Relaxed structures from a DFT study of these cases:
- an O vacancy with added H near the interface of amorphous HfO2 on amorphous Al2O3
- an O vacancy near the interface of amorphous HfO2 on amorphous Al2O3

They can include metastable forms and reference structures, such as a clean host or a free molecule. Learned potentials proposed many of the starting structures, and made any amorphous part.

A periodic cell (Al52HHf40O157, charge +2, net moment 1 μB), relaxed in r2SCAN:
250
Lattice="11 0 0 0 11 0 0 0 23.3476" pbc="T T T"
Al 3.33 7.146 0.008
O 0.774 4.508 0.14
Hf 0.078 6.549 0.217
Hf 1.216 9.48 0.33
Hf 4.703 2.297 0.441
O 2.44 0.15 0.543
O 9.689 3.096 0.501
O 3.773 5.438 0.531
O 7.157 7.281 0.62
Hf 8.184 1.871 0.799
Hf 4.542 9.973 0.951
O 10.096 8.236 1.148
Hf 8.107 8.955 1.077
O 1.77 7.588 1.171
O 4.446 7.807 1.324
O 8.6 0.017 1.494
O 7.487 4.982 1.521
O 0.993 1.912 1.665
Hf 5.373 5.805 1.83
O 6.342 9.822 1.788
O 4.412 1.173 2.033
O 5.084 3.761 1.973
O 10.238 5.665 2.015
Hf 0.107 3.744 2.117
O 0.925 9.814 2.373
O 7.073 1.813 2.648
O 3.481 9.925 2.644
Hf 2.335 0.685 2.746
O 1.685 4.38 3.005
Hf 2.945 7.987 3.047
Hf 10.723 8.265 3.136
Hf 8.482 5.262 3.207
O 8.49 9.055 3.155
O 3.962 6.273 3.348
Hf 7.413 10.927 3.324
O 9.549 3.477 3.481
O 6.645 6.461 3.507
Hf 5.222 2.588 3.653
O 1.25 7.112 3.702
O 3.436 1.803 4.144
O 9.38 6.935 4.199
O 1.211 0.865 4.417
O 8.937 0.593 4.507
O 7.189 4.13 4.46
O 4.483 4.193 4.609
Hf 2.548 5.19 4.572
Hf 7.465 7.998 4.665
O 6.349 9.777 4.692
O 3.245 8.518 4.947
O 10.787 9.134 4.95
Hf 8.393 2.567 5.07
O 6.42 1.663 5.186
Hf 10.735 0.1 5.447
O 1.859 3.538 5.559
Hf 5.665 5.542 5.579
O 7.696 6.243 5.937
O 5.803 7.582 5.881
O 1.228 6.039 6.043
Hf 4.639 9.312 6.014
O 4.159 0.274 6.083
Hf 2.594 1.657 6.101
O 9.91 5.104 6.132
Hf 10.443 7.211 6.118
O 10.268 2.117 6.185
O 8.584 8.654 6.182
O 3.768 5.911 6.388
O 1.394 0.048 6.811
O 4.289 2.833 7.021
O 8.071 3.162 6.964
Hf 0.573 4.141 6.994
Hf 5.636 1.276 7.178
O 0.876 8.216 7.308
O 9.882 10.636 7.396
O 7.705 0.813 7.523
O 6.223 5.006 7.477
Hf 8.368 5.079 7.594
Hf 2.519 6.962 7.609
Hf 7.9 9.831 7.586
O 5.856 10.125 7.683
O 1.557 2.472 7.834
O 3.668 8.701 7.823
O 9.535 6.935 7.893
Hf 9.404 1.792 8.083
Hf 0.615 9.968 8.324
O 10.033 3.825 8.433
O 1.455 5.366 8.397
Hf 4.84 4.045 8.638
O 3.815 0.802 8.664
O 5.972 2.376 8.924
O 4.056 5.936 9.286
O 10.988 0.827 9.37
O 8.381 9.249 9.377
Hf 4.295 9.947 9.387
Hf 2.188 1.716 9.622
O 8.343 5.477 9.591
O 3.14 3.56 9.695
O 2.099 10.338 9.751
Hf 9.435 7.358 9.882
O 10.973 8.726 9.889
O 8.843 2.171 9.999
O 2.179 7.355 9.996
O 5.789 8.437 9.993
Hf 2.1 5.274 10.291
O 5.856 10.949 10.396
O 0.765 3.763 10.547
Hf 9.568 4.024 10.534
O 5.589 3.996 10.79
Hf 5.6 1.896 10.883
Hf 4.517 7.159 10.854
O 10.568 6.045 10.979
Hf 7.233 9.601 11.07
O 3.712 1.518 11.244
Hf 1.56 9.015 11.242
O 3.668 8.999 11.215
Hf 10.176 0.836 11.3
O 8.361 7.852 11.503
O 1.279 1.442 11.599
O 8.237 0.259 11.77
O 8.242 4.413 12.047
O 3.119 6.006 12.045
O 6.095 6.484 12.039
O 10.157 2.689 12.125
Al 6.509 4.742 12.056
O 10.982 10.102 12.089
Al 0.859 3.181 12.23
Al 2.739 1.215 12.733
O 6.46 2.059 12.704
Al 10.628 6.233 12.754
H 0.679 7.554 12.844
Al 7.452 7.315 12.981
O 6.81 9.08 12.995
O 0.613 4.802 13.092
O 2.137 10.396 13.175
Al 8.114 1.305 13.338
O 2.243 2.939 13.345
O 9.004 6.301 13.559
O 4.227 0.635 13.658
O 9.821 0.702 13.678
Al 3.042 6.412 13.75
O 6.583 4.55 13.846
Al 0.339 10.643 13.862
Al 8.36 4.504 13.987
O 3.534 8.12 14.007
Al 5.619 1.522 14.205
O 8.629 2.774 14.304
Al 3.574 9.98 14.252
O 7.015 0.452 14.532
O 4.497 5.832 14.553
Al 1.515 4.057 14.685
Al 6.846 9.692 14.667
O 0.894 1.178 14.842
O 6.768 7.3 14.751
Al 10.226 2.084 14.906
O 2.009 5.794 15.058
Al 4.95 7.561 15.072
Al 5.473 4.549 15.187
O 10.851 9.598 15.197
O 10.831 3.783 15.329
O 5.178 9.471 15.274
O 5.251 2.765 15.425
O 8.241 9.161 15.616
O 8.421 5.167 15.798
O 3.065 10.762 15.773
Al 8.223 7.283 15.896
Al 2.197 1.307 16.036
O 2.405 3.163 15.981
O 9.998 7.044 16.182
O 9.685 1.185 16.33
Al 10.248 5.156 16.428
Al 9.334 10.39 16.363
Al 0.073 8.423 16.497
O 4.326 7.33 16.706
Al 2.294 6.231 16.823
O 5.888 4.872 16.914
Al 4.339 10.283 17.015
O 1.642 7.892 17.145
Al 5.539 2.357 17.197
O 0.743 5.47 17.328
O 5.328 0.684 17.351
O 7.276 2.828 17.388
Al 7.669 4.645 17.363
O 7.382 7.152 17.491
Al 8.555 1.64 17.579
O 10.364 9.659 17.627
O 8.042 10.963 17.621
O 2.512 1.519 17.741
Al 2.559 3.357 17.774
Al 5.64 7.607 17.836
O 9.597 4.369 17.937
O 3.216 5.149 17.898
O 5.536 9.321 18.02
O 2.968 10.051 18.206
O 4.426 3.138 18.421
Al 4.924 4.959 18.47
Al 2.133 8.634 18.682
Al 6.868 10.258 18.693
O 1.186 3.519 18.937
Al 0.187 5.024 19.018
O 7.644 5.125 19.101
O 9.167 2.049 19.152
O 5.348 6.569 19.193
Al 10.708 10.357 19.227
Al 2.7 0.488 19.255
Al 8.025 6.973 19.288
O 0.869 0.617 19.544
O 9.743 6.895 19.508
O 7.628 8.851 19.516
Al 8.842 3.835 19.604
O 0.706 8.98 19.674
O 1.142 6.248 19.94
O 3.089 7.906 19.938
O 6.722 0.427 20.103
Al 1.008 2.286 20.191
O 2.761 1.974 20.292
O 5.372 4.424 20.268
Al 3.989 3.194 20.386
Al 0.03 7.551 20.449
O 9.465 10.769 20.386
Al 8.286 1.276 20.539
O 10.297 4.237 20.54
O 3.809 10.634 20.539
Al 2.712 6.3 20.767
O 7.863 3.043 20.882
Al 5.74 6.089 20.983
O 7.297 6.976 21.049
O 3.002 4.524 21.116
Al 4.003 8.883 21.14
Al 7.263 8.726 21.232
Al 5.301 0.315 21.266
O 5.084 2.239 21.423
Al 6.395 3.49 21.639
O 5.679 9.377 21.591
O 4.344 6.965 21.722
O 0.49 2.405 21.903
Al 9.578 10.637 22.128
O 0.106 8.095 22.163
O 8.511 1.018 22.32
Al 10.399 3.87 22.335
O 6.38 5.099 22.413
O 1.96 6.342 22.417
O 8.425 9.32 22.44
O 9.468 5.553 22.71
O 3.131 8.958 22.779
Al 2.525 4.555 22.888
O 0.109 10.954 22.896
O 5.182 0.411 23.05
O 2.836 2.793 23.23
Al 1.363 1.534 23.267
O 6.629 2.735 23.303
Al 7.784 5.776 23.254

A periodic cell (Al52HHf40O157, charge +2, net moment 1 μB), relaxed in r2SCAN:
250
Lattice="11 0 0 0 11 0 0 0 23.3476" pbc="T T T"
Al 3.305 7.151 0.028
O 0.75 4.503 0.15
Hf 0.05 6.538 0.243
Hf 1.192 9.478 0.329
Hf 4.693 2.279 0.439
O 9.669 3.071 0.511
O 3.752 5.444 0.541
O 2.424 0.147 0.556
O 7.097 7.245 0.636
Hf 8.169 1.832 0.815
Hf 4.495 9.985 0.991
O 10.04 8.214 1.147
Hf 8.054 8.927 1.079
O 1.738 7.59 1.183
O 4.405 7.825 1.347
O 8.578 10.97 1.492
O 7.476 4.97 1.591
O 0.97 1.917 1.672
Hf 5.36 5.815 1.836
O 6.303 9.812 1.796
O 4.409 1.136 2.02
O 5.061 3.748 1.959
O 10.182 5.63 2.024
Hf 0.041 3.742 2.125
O 0.886 9.837 2.355
Hf 2.33 0.703 2.743
O 7.069 1.766 2.658
O 3.447 9.921 2.718
O 1.652 4.381 2.985
Hf 2.875 7.987 3.088
Hf 10.648 8.32 3.13
O 8.423 9.015 3.168
Hf 8.431 5.262 3.325
O 3.893 6.275 3.33
Hf 7.356 10.868 3.344
O 9.518 3.466 3.525
O 6.582 6.447 3.503
Hf 5.264 2.623 3.655
O 1.152 7.153 3.705
O 3.443 1.829 4.122
O 9.404 6.963 4.188
O 7.052 3.974 4.349
O 1.221 0.842 4.422
O 8.917 0.536 4.498
Hf 2.565 5.112 4.52
O 4.476 4.23 4.599
Hf 7.441 7.926 4.733
O 6.307 9.727 4.709
Hf 8.347 2.497 5.026
O 3.176 8.402 5.042
O 10.749 9.146 4.971
O 6.402 1.574 5.194
Hf 10.717 0.102 5.444
O 1.824 3.506 5.527
Hf 5.74 5.53 5.6
O 7.751 6.033 5.741
O 5.705 7.54 5.86
Hf 2.582 1.631 6.045
O 1.386 6.064 6.027
Hf 4.621 9.28 5.996
O 4.128 0.248 6.094
O 10.078 5.111 6.124
Hf 10.531 7.193 6.065
O 10.262 2.066 6.167
O 8.531 8.627 6.23
O 3.867 5.612 6.712
O 1.399 0.027 6.812
O 4.239 2.796 6.901
O 8.106 3.179 6.889
Hf 0.635 4.153 7.011
Hf 5.602 1.265 7.189
O 0.895 8.225 7.301
O 9.884 10.632 7.402
O 6.3 5.025 7.528
Hf 8.421 5.114 7.478
O 7.681 0.835 7.574
Hf 2.564 6.964 7.581
Hf 7.905 9.844 7.607
O 5.85 10.108 7.686
O 1.597 2.456 7.831
O 9.574 6.946 7.843
O 3.68 8.696 7.849
Hf 9.405 1.808 8.053
Hf 0.644 9.976 8.302
O 10.056 3.814 8.406
Hf 4.659 4.182 8.358
O 1.432 5.422 8.418
O 3.863 0.812 8.704
O 5.865 2.541 8.829
O 3.909 6.086 9.334
O -0.001 0.826 9.367
O 8.444 9.254 9.389
Hf 4.346 9.94 9.389
Hf 2.198 1.743 9.629
O 8.38 5.5 9.55
O 3.155 3.624 9.683
Hf 9.412 7.313 9.847
O 2.117 10.363 9.777
O 1.903 7.464 9.924
O 0.034 8.654 9.921
O 8.85 2.182 9.991
O 5.862 8.448 10.008
Hf 2.042 5.285 10.313
O 5.883 10.999 10.411
O 0.794 3.71 10.514
Hf 9.564 4.032 10.501
Hf 5.543 2.029 10.776
O 5.537 4.095 10.869
O 10.613 6.016 10.939
Hf 4.698 7.1 10.9
O 3.675 8.86 11.141
Hf 7.281 9.65 11.078
O 3.693 1.571 11.246
Hf 10.186 0.879 11.285
Hf 1.577 9.098 11.3
O 8.428 7.878 11.511
O 1.277 1.442 11.622
O 8.273 0.284 11.771
O 8.282 4.429 12.046
O 3.09 6.143 11.985
O 10.169 2.725 12.12
Al 6.552 4.72 12.103
O 6.21 6.486 12.089
O 10.974 10.13 12.082
Al 0.873 3.187 12.226
O 6.455 2.09 12.63
Al 2.748 1.245 12.737
Al 10.658 6.245 12.718
H 0.686 7.582 12.816
O 0.685 4.838 13.038
Al 7.54 7.348 13.002
O 6.856 9.101 12.993
O 2.151 10.386 13.152
Al 8.114 1.346 13.311
O 2.26 2.961 13.343
O 9.062 6.306 13.557
O 4.22 0.653 13.654
O 9.826 0.73 13.677
Al 3.041 6.454 13.726
O 6.629 4.556 13.88
Al 0.331 10.67 13.862
Al 8.403 4.527 14.007
O 3.553 8.149 13.995
Al 5.619 1.567 14.143
O 8.638 2.791 14.3
Al 3.592 9.998 14.259
O 7.008 0.495 14.494
O 4.515 5.85 14.489
Al 1.538 4.08 14.678
Al 6.859 9.739 14.659
O 0.91 1.193 14.824
O 6.803 7.312 14.751
Al 10.232 2.104 14.899
O 2.03 5.818 15.047
Al 4.978 7.576 15.051
Al 5.474 4.569 15.178
O 10.861 9.618 15.195
O 10.836 3.823 15.283
O 5.195 9.487 15.256
O 5.241 2.783 15.395
O 8.247 9.197 15.614
O 8.444 5.186 15.805
O 3.063 10.767 15.772
Al 8.227 7.322 15.923
Al 2.203 1.319 16.036
O 2.4 3.175 15.981
O 9.999 7.075 16.197
O 9.701 1.211 16.332
Al 10.255 5.179 16.429
Al 9.345 10.416 16.368
Al 0.084 8.447 16.502
O 4.338 7.33 16.677
Al 2.305 6.247 16.822
O 5.89 4.883 16.902
Al 4.333 10.299 17.024
O 1.65 7.906 17.15
Al 5.538 2.368 17.171
O 5.327 0.697 17.334
O 0.752 5.483 17.319
O 7.277 2.835 17.358
Al 7.673 4.645 17.351
O 7.374 7.169 17.498
Al 8.556 1.657 17.575
O 10.376 9.684 17.628
O 8.044 10.98 17.612
O 2.515 1.527 17.739
Al 2.566 3.366 17.778
Al 5.628 7.613 17.837
O 9.61 4.37 17.933
O 3.224 5.155 17.887
O 5.534 9.33 18.015
O 2.961 10.06 18.211
O 4.435 3.145 18.411
Al 4.931 4.96 18.47
Al 2.125 8.643 18.697
Al 6.873 10.266 18.688
O 1.188 3.53 18.933
Al 0.186 5.033 19.015
O 7.641 5.12 19.084
O 9.153 2.058 19.154
O 5.332 6.57 19.189
Al 10.705 10.368 19.242
Al 2.693 0.499 19.262
Al 8.021 6.973 19.286
O 0.864 0.632 19.547
O 9.742 6.886 19.505
O 7.646 8.865 19.504
Al 8.841 3.842 19.609
O 0.693 8.983 19.685
O 1.141 6.255 19.94
O 3.082 7.911 19.947
O 6.714 0.437 20.094
Al 1.004 2.304 20.196
O 2.759 1.99 20.287
O 5.372 4.426 20.277
Al 3.99 3.203 20.401
O 9.459 10.776 20.396
Al 8.278 1.279 20.545
O 10.3 4.237 20.542
Al 0.02 7.548 20.459
O 3.788 10.642 20.546
Al 2.704 6.304 20.785
O 7.87 3.05 20.896
Al 5.731 6.09 20.998
O 7.276 6.98 21.017
O 2.996 4.527 21.129
Al 7.254 8.724 21.213
Al 3.989 8.888 21.151
Al 5.294 0.305 21.265
O 5.081 2.239 21.435
O 5.671 9.378 21.551
Al 6.398 3.487 21.658
O 4.33 6.965 21.734
O 0.479 2.405 21.908
Al 9.552 10.621 22.141
O 0.082 8.086 22.174
O 8.481 1.001 22.325
Al 10.38 3.864 22.343
O 6.386 5.096 22.429
O 1.938 6.341 22.428
O 8.397 9.302 22.442
O 9.443 5.535 22.724
O 3.112 8.962 22.787
Al 2.508 4.555 22.904
O 0.089 10.953 22.896
O 5.164 0.385 23.048
O 2.823 2.788 23.237
Al 1.345 1.537 23.279
O 6.626 2.721 23.319
Al 7.776 5.729 23.33

A periodic cell (Al52HHf40O157, charge +2, net moment 1 μB), relaxed in r2SCAN:
250
Lattice="11 0 0 0 11 0 0 0 23.3476" pbc="T T T"
Al 3.33 7.139 0.009
O 0.769 4.493 0.144
Hf 0.076 6.532 0.227
Hf 1.211 9.468 0.317
Hf 4.71 2.284 0.432
O 2.443 0.143 0.537
O 9.683 3.076 0.509
O 3.779 5.434 0.527
O 7.119 7.235 0.644
Hf 8.183 1.836 0.793
Hf 4.53 9.973 0.96
O 10.073 8.213 1.134
Hf 8.086 8.918 1.056
O 1.76 7.577 1.171
O 4.433 7.817 1.32
O 8.598 10.969 1.469
O 7.508 4.96 1.568
O 0.986 1.909 1.657
Hf 5.388 5.818 1.821
O 6.332 9.797 1.782
O 5.092 3.756 1.945
O 4.434 1.145 2.012
O 10.222 5.641 2.021
Hf 0.077 3.737 2.12
O 0.933 9.801 2.354
O 7.096 1.771 2.644
Hf 2.362 0.699 2.716
O 3.491 9.926 2.682
O 1.683 4.373 2.983
Hf 2.909 7.995 3.05
Hf 10.697 8.259 3.117
O 8.465 9.002 3.146
Hf 8.461 5.257 3.292
O 3.933 6.288 3.314
Hf 7.399 10.87 3.309
O 9.551 3.474 3.525
O 6.627 6.444 3.495
Hf 5.277 2.637 3.645
O 1.217 7.102 3.693
O 3.451 1.849 4.095
O 9.445 6.942 4.193
O 7.091 3.996 4.343
O 1.234 0.858 4.381
O 8.939 0.54 4.479
Hf 2.578 5.157 4.51
O 4.502 4.254 4.578
Hf 7.485 7.93 4.711
O 6.379 9.749 4.716
O 10.806 9.123 4.947
Hf 8.368 2.504 5.018
O 3.203 8.442 4.984
O 6.413 1.614 5.18
Hf 10.749 0.091 5.404
O 1.849 3.535 5.525
Hf 5.771 5.548 5.576
O 7.784 6.062 5.772
O 5.736 7.557 5.819
O 4.135 0.257 6.046
Hf 2.589 1.64 6.009
Hf 4.643 9.295 5.951
O 10.28 2.059 6.141
O 1.413 6.084 6.051
Hf 10.545 7.214 6.094
O 10.108 5.143 6.195
O 8.595 8.626 6.199
O 3.903 5.642 6.699
O 1.391 0.056 6.777
O 4.246 2.795 6.837
O 8.175 3.223 6.88
Hf 0.696 4.185 7.024
Hf 5.608 1.277 7.154
O 0.931 8.225 7.317
O 9.883 10.648 7.367
O 7.696 0.865 7.475
O 6.343 5.007 7.5
Hf 8.443 5.148 7.495
Hf 7.898 9.875 7.52
Hf 2.603 6.988 7.632
O 5.861 10.138 7.638
O 1.627 2.476 7.845
O 3.724 8.715 7.793
O 9.562 6.988 7.882
Hf 9.425 1.793 8.003
Hf 4.702 4.169 8.294
Hf 0.629 9.977 8.287
O 10.132 3.779 8.438
O 1.501 5.418 8.44
O 3.879 0.838 8.635
O 5.862 2.541 8.808
O 8.372 9.32 9.334
Hf 4.336 9.974 9.337
O 10.961 0.852 9.357
O 4.167 5.925 9.358
Hf 2.264 1.678 9.582
O 3.219 3.559 9.698
O 8.509 5.516 9.653
O 2.139 10.393 9.659
Hf 9.395 7.521 9.842
O 8.727 2.219 9.92
O 2.345 7.393 9.949
O 0.005 8.763 9.874
O 5.782 8.472 9.953
O 5.891 0.054 10.297
Hf 2.266 5.272 10.289
Hf 9.547 3.943 10.407
O 0.669 4.078 10.669
Hf 5.589 2.048 10.796
Hf 4.516 7.232 10.871
O 5.873 4.03 10.952
Hf 7.184 9.683 11.024
O 3.722 9.102 11.222
Hf 10.209 0.809 11.275
O 3.72 1.574 11.261
O 10.539 6.509 11.309
Hf 1.637 9.115 11.265
O 8.215 7.902 11.432
O 1.258 1.568 11.563
H 0.385 7.039 11.597
O 8.304 0.23 11.735
O 10.056 2.685 12.051
O 3.136 5.98 12.052
O 6.062 6.584 12.143
O 0.01 10.118 12.076
Al 6.609 4.914 12.189
Al 0.716 3.308 12.269
O 8.506 4.808 12.434
Al 2.697 1.338 12.729
O 6.488 1.928 12.666
Al 9.931 5.939 12.887
Al 7.351 7.548 13.003
O 6.73 9.247 12.972
O 2.13 10.423 13.131
Al 8.089 1.137 13.342
O 2.129 3.089 13.333
O 0.255 4.835 13.255
O 9.837 0.648 13.686
O 4.127 0.74 13.711
Al 2.978 6.418 13.739
O 8.852 6.947 13.846
O 6.501 4.443 13.905
Al 0.349 10.607 13.872
O 3.459 8.136 13.996
Al 5.613 1.509 14.181
Al 8.195 4.208 14.226
Al 3.527 10.032 14.252
O 8.581 2.569 14.37
O 4.448 5.829 14.543
O 6.962 0.402 14.585
Al 6.768 9.638 14.734
O 0.924 1.174 14.804
Al 1.426 4.077 14.752
O 6.614 7.497 14.774
Al 10.243 1.992 14.943
O 1.968 5.795 15.061
Al 4.833 7.582 15.076
Al 5.334 4.505 15.23
O 10.893 9.55 15.197
O 5.064 9.518 15.28
O 10.789 3.681 15.439
O 5.235 2.705 15.471
O 8.235 9.178 15.629
O 8.438 5.099 15.747
Al 8.293 7.294 15.695
O 3.014 10.765 15.794
Al 2.196 1.32 16.039
O 2.4 3.172 15.983
O 10.014 6.994 16.234
O 9.738 1.138 16.385
Al 9.3 10.371 16.419
Al 10.267 5.142 16.469
Al 0.071 8.39 16.512
O 4.245 7.279 16.707
Al 2.33 6.235 16.839
O 5.845 4.878 16.91
Al 4.311 10.262 17.006
Al 5.566 2.309 17.244
O 1.633 7.872 17.174
O 0.781 5.427 17.335
O 7.29 2.866 17.386
Al 7.635 4.775 17.381
O 7.418 7.003 17.388
O 5.359 0.623 17.482
Al 8.569 1.667 17.58
O 10.35 9.623 17.64
O 8.021 10.997 17.62
O 2.528 1.519 17.741
Al 2.551 3.353 17.789
Al 5.661 7.526 17.762
O 3.219 5.12 17.924
O 5.541 9.243 17.9
O 9.575 4.428 17.964
O 2.969 10.037 18.215
O 4.443 3.112 18.439
Al 4.921 4.929 18.501
Al 6.768 10.302 18.616
Al 2.132 8.622 18.697
O 1.169 3.495 18.944
Al 0.189 5.01 19.034
O 7.614 5.128 19.142
O 9.182 2.056 19.154
O 5.362 6.556 19.166
Al 10.704 10.338 19.232
Al 2.699 0.478 19.258
Al 8.019 6.989 19.264
O 7.572 8.86 19.425
O 0.865 0.603 19.53
O 9.729 6.928 19.515
Al 8.821 3.84 19.61
O 0.713 8.976 19.693
O 1.131 6.241 19.95
O 3.091 7.885 19.941
O 6.709 0.415 20.094
Al 0.995 2.264 20.194
O 2.751 1.96 20.298
O 5.346 4.426 20.292
Al 3.975 3.182 20.409
O 9.456 10.749 20.382
Al 8.28 1.258 20.523
O 10.28 4.237 20.547
Al 0.024 7.548 20.46
O 3.802 10.623 20.536
Al 2.707 6.286 20.775
O 7.841 3.019 20.863
Al 5.762 6.096 20.979
O 7.29 7.012 21.013
O 2.978 4.508 21.122
Al 4.003 8.867 21.139
Al 7.26 8.757 21.161
Al 5.299 0.298 21.264
O 5.077 2.232 21.436
Al 6.394 3.485 21.643
O 5.675 9.374 21.565
O 4.348 6.952 21.719
O 0.48 2.394 21.903
Al 9.569 10.619 22.129
O 0.108 8.086 22.173
O 8.507 1.006 22.307
Al 10.394 3.86 22.34
O 6.42 5.098 22.403
O 1.957 6.332 22.423
O 8.405 9.302 22.418
O 9.467 5.538 22.719
O 3.126 8.95 22.774
Al 2.523 4.546 22.899
O 0.106 10.944 22.886
O 5.195 0.392 23.045
O 2.836 2.782 23.233
Al 1.359 1.528 23.265
O 6.64 2.727 23.303
Al 7.799 5.733 23.309
